First-principles data

CdBe₃SeTe₃ [Pmm2] / MACE-MPA-0 (machine-learned potential) (remark: without LO-TO splitting) / highest phonon wavenumber at q = 0 (without LO–TO splitting): 517 1/cm
Ba₂TaTiO₆ [P4/mmm] / MACE-MPA-0 (machine-learned potential) (remark: without LO-TO splitting) / highest phonon wavenumber at q = 0 (without LO–TO splitting): 485 1/cm